{"compound": "HfCu6Ga6", "space_group": "Immm, No. 71", "method": "DFT (r2SCAN)", "bulk modulus [GPa]": 133}
{"compound": "Rb5SiO4(OH)", "space_group": "C2/m", "system": "(11-2) surface, another cut", "method": "DFT (r2SCAN)", "remark": "may be polar", "surface energy [J/m²]": 0.50}
{"compound": "CsK3LaBi3S8", "space_group": "R-3m", "method": "r2SCAN+rVV10", "formation energy [eV per atom]": -1.24}
{"compound": "(1 1 -2) Ca4(CN2)N2 surface", "space_group": "P2/m, No. 10", "method": "the study of a molecule's splitting in DFT (r2SCAN, on a path from the gas that only a learned potential relaxed)", "remark": "on (11−2)", "barrier to splitting gaseous H2 in r2SCAN [eV]": 0}
{"compound": "Co4Be5Ge", "space_group": "R-3m", "method": "DFT (r2SCAN)", "density [g/cm³]": 6.39, "energy above competing phases [meV/atom]": 48, "cohesive energy [eV/atom]": 4.33, "states at Fermi level [per eV per atom]": 0.22}
{"compound": "LiZrNiIn", "space_group": "F-43m, No. 216", "method": "hybrid DFT (HSE06)", "computed least direct gap [eV]": 1.37, "computed band gap with spin-orbit coupling [eV]": 0.82}
{"compound": "(0 0 1) TbCoGe2 surface", "space_group": "Cmcm, No. 63", "system": "non-spin-polarized", "method": "DFT (r2SCAN)", "work function [eV]": 4.20}
{"compound": "Ti2GeSi3", "space_group": "C2221", "system": "interstitial H", "method": "DFT (r2SCAN)", "binding energy of one added H atom [eV]": -0.49, "volume that one added H atom takes up [Å³]": 2.4, "change of the cell's net moment with one H atom added [μB]": 0.00}
{"compound": "(0001) CoAlO3 surface", "space_group": "R3c, No. 161", "system": "non-spin-polarized", "method": "DFT (r2SCAN)", "remark": "may be polar", "surface energy [J/m²]": 2.15}
{"compound": "Ti20S21", "space_group": "Pmm2, No. 25", "method": "r2SCAN+rVV10", "formation energy [eV per atom]": -1.66}
{"compound": "VCoB3", "space_group": "Cmcm, No. 63", "method": "DFT (PBEsol)", "formation energy [eV per atom]": -0.69}
{"compound": "ZrSn2", "space_group": "P6_222, No. 180", "method": "harmonic phonons in HSE06 (as a correction to r2SCAN's)", "lowest optical phonon at Γ (negative if imaginary) by HSE06 [cm⁻¹]": 65, "highest phonon at Γ without the LO shift by HSE06 [cm⁻¹]": 196, "lowest phonon among the waves that double the cell (negative if imaginary) by HSE06 [cm⁻¹]": 40, "most imaginary phonon (negative, or 0 if there is none) by HSE06 [cm⁻¹]": 0, "top of the phonon spectrum by HSE06 [cm⁻¹]": 211, "mean phonon frequency by HSE06 [cm⁻¹]": 130}
{"compound": "Pb3SnTe4", "space_group": "Pmm2, No. 25", "method": "hybrid DFT (HSE06)", "computed least direct gap [eV]": 0.70}
{"compound": "Ti9In4C6", "space_group": "P-3m1, No. 164", "method": "DFT (r2SCAN)", "density [g/cm³]": 6.02, "energy above competing phases [meV/atom]": 9, "cohesive energy [eV/atom]": 5.96, "states at Fermi level [per eV per atom]": 0.32}
{"compound": "Li8Cd2As2Se3", "space_group": "R-3m, No. 166", "method": "r2SCAN+rVV10", "shear modulus [GPa]": 29, "Young's modulus [GPa]": 71}
{"compound": "(1 1 1) cubic cobalt(II,III) oxide surface", "method": "r2SCAN+U", "remark": "may be polar", "surface energy [J/m²]": 2.37}
{"compound": "BeWN2", "space_group": "R3m, No. 160", "method": "DFT (r2SCAN)", "density [g/cm³]": 10.34, "energy above competing phases [meV/atom]": -89, "cohesive energy [eV/atom]": 6.25}
{"compound": "Sr4Hf3O10", "space_group": "I4/mmm, No. 139", "method": "DFT (r2SCAN)", "net magnetic moment [μB per atom]": 0.00}
{"compound": "(1 1 0) LaPd2Pb surface", "space_group": "Fm-3m, No. 225", "method": "DFT (r2SCAN)", "surface energy [J/m²]": 0.65}
{"compound": "ScRhZrRuTe2", "space_group": "R3m, No. 160", "method": "DFT (PBEsol)", "formation energy [eV per atom]": -0.88}
{"compound": "L12 HfPt3", "space_group": "Pm-3m", "system": "neutral Pt vacancy", "method": "r2SCAN with the RPA's correction", "energy of a vacancy of Pt with the RPA's correction [eV]": 2.52}
{"compound": "Ta2SbO6F3", "space_group": "C2, No. 5", "method": "DFT (r2SCAN)", "volume [Å³ per atom]": 14.3}
{"compound": "BaAg5Al7", "space_group": "Imm2, No. 44", "method": "DFT (r2SCAN)", "density [g/cm³]": 5.92, "energy above competing phases [meV/atom]": 28, "cohesive energy [eV/atom]": 3.32, "states at Fermi level [per eV per atom]": 0.24}
{"compound": "NaNi2CoO6", "space_group": "I4_1/amd, No. 141", "method": "r2SCAN+U+rVV10", "volume [Å³ per atom]": 10.0}